First-principles data

cubic Ir3Si7 (Im-3m, No. 229) | DFT (r2SCAN) | volume 14.8 Å³/atom